{"formula": "ordered Ga2Te1.5Se1.5", "sg": "No. 1", "case": "under 2 GPa", "xc": "CHGNet 0.3.0+D3(BJ) (machine-learned potential)", "volume [Å³/atom]": 25.2}
{"formula": "L11 PdAg", "xc": "DFT-PBEsol", "volume [Å³/atom]": 15.5}
{"formula": "ZrNbAs", "sg": "I4/mmm", "case": "on the lattice of ZrNbSb", "xc": "DFT-HSE06", "lowest optical phonon at the zone centre (negative if imaginary) [cm⁻¹]": 94.02}
{"formula": "TiRhAg2Al8", "sg": "No. 89", "xc": "DFT-r2SCAN", "density of states within about 0.4 eV of the Fermi level [states/eV per atom]": 0.423}
{"formula": "Ce2O2Se", "sg": "No. 164", "case": "in the unit cell of Yb2O2Se", "xc": "MACE-MPA-0 (machine-learned potential)", "remark": "doubtful: it relaxed to a cell whose proportions differ from the given one's by over 8%", "lowest optical phonon at the zone centre (negative if imaginary) [cm⁻¹]": 95.42}
{"formula": "fluorite-type AuIn2", "case": "uniaxially strained by -0.8% along [111]", "xc": "PET-OMAD-S (machine-learned potential)", "remark": "without LO-TO splitting", "highest zone-center phonon frequency [cm-1]": 120}
{"formula": "Hf4Zr2TiCrN4", "sg": "No. 44", "xc": "DFT-HSE06", "density of states within about 0.4 eV of the Fermi level [states/eV per atom]": 0.381, "spin polarisation near the Fermi level [%]": 22.48, "largest spin moment on one atom [μB]": 2.917}
{"formula": "LiZnP", "sg": "P63mc", "xc": "DFT-PBEsol", "computed smallest direct gap [eV]": 1.066}
{"formula": "AlSbO4", "sg": "No. 65", "xc": "DFT-PBEsol", "remark": "doubtful: two programs disagree under PBEsol", "computed band gap [eV]": 1.72}
{"formula": "V6RhGa", "sg": "No. 200", "xc": "PET-OMat-S (machine-learned potential)", "remark": "without LO-TO splitting", "highest zone-center phonon frequency [cm-1]": 313}
{"formula": "In4Sb3Se", "sg": "No. 25", "xc": "DFT-PBEsol", "lowest optical phonon at the zone centre (negative if imaginary) [cm⁻¹]": 16.87}
{"formula": "TaSe2", "sg": "R-3m", "case": "+2% biaxial strain in the (0001) plane", "xc": "r2SCAN+D3(BJ)", "density of states within about 0.2 eV of the Fermi level [states/eV per atom]": 0.599, "mean Fermi velocity [10⁵ m/s]": 4.618, "energy relative to the unstrained cell [meV/atom]": 8.783, "mean in-plane stress, positive in tension [GPa]": 2.982}
{"formula": "GeSb2Se2Te2", "sg": "No. 166", "case": "ε_biax = -2% in the (10-10) plane", "xc": "DFT-PBEsol", "remark": "without LO-TO splitting", "highest zone-center phonon frequency [cm-1]": 175}
{"formula": "Zn3SSe2", "sg": "No. 156", "xc": "DFT-HSE06", "computed band gap [eV]": 2.56}
{"formula": "Hf2VCN2", "sg": "No. 8", "xc": "DFT-r2SCAN", "formation energy [eV/atom]": -1.02}
{"formula": "HfGe5N8", "sg": "No. 216", "xc": "DFT-PBEsol", "static dielectric constant": 17.5}
{"formula": "Ag4Al", "sg": "Cmmm", "xc": "GAM", "volume [Å³/atom]": 20.1}
{"formula": "ordered Al0.25Ga0.75Se2", "sg": "No. 1", "xc": "rVV10", "formation energy [eV/atom]": -0.43}
{"formula": "PbGe5", "sg": "No. 156", "xc": "DFT (LDA)", "formation energy [eV/atom]": 0.12}
{"formula": "TaVCN", "sg": "No. 164", "xc": "DFT-r2SCAN", "computed band gap [eV]": 0.00}
{"formula": "ordered Pd5Mg0.5Zn0.5", "sg": "No. 12", "xc": "r2SCAN+SOC", "remark": "doubtful: it includes the strain energy of another functional's geometry", "formation energy [eV/atom]": -0.29}
{"formula": "Pt2AgB", "sg": "No. 65", "xc": "DFT-PBEsol", "computed band gap [eV]": 0.00}
{"formula": "2H-WTe2", "xc": "r2SCAN+rVV10", "remark": "without LO-TO splitting", "highest zone-center phonon frequency [cm-1]": 247}
{"formula": "Pb3S2Se", "sg": "No. 63", "xc": "evGW0@r2SCAN", "computed band gap [eV]": 1.38}